Crystal  Case  Functional  Remark  ΔΔE_ads vs. clean surface (positive = weaker binding) [eV]
CH3OH adsorbate on molybdenum (321) with ethylbenzene preadsorbed at an areal density of 1.2 nm⁻²  1.67 nm² cell, PhEt: ethylbenzene  RPBE//rev-vdW-DF2  the same calculation in rev-vdW-DF2 missed its lab check on clean surfaces; the clean surface's cell may differ in width  0.26
CH2CH2OH adsorbed on Ir(111) precovered with 2.5 Me-amd per nm²  1.61 nm² cell, Me-amd: N,N'-dimethylacetamidinate  r2SCAN+rVV10//rev-vdW-DF2  the same calculation in rev-vdW-DF2 missed its lab check on clean surfaces; the clean surface's cell may differ in width  0.41
adsorbed B atom on B-precovered Ru(0001), precoverage 23.9 × 10¹⁴ cm⁻²  1.59 nm² cell  rev-vdW-DF2  this method missed its lab check on clean surfaces; the search may have missed a lower arrangement of the layer; the clean surface's cell may differ in width  -0.23
SiH2I coadsorbed with a pre-existing acetylacetonate adlayer (2.6 acac per nm²) on a Co/Si-terminated CoSi(100) slab  1.56 nm² cell, acac: acetylacetonate  optB88-vdW//rev-vdW-DF2  the same calculation in rev-vdW-DF2 missed its lab check on clean surfaces; the clean surface's cell may differ in width  1.14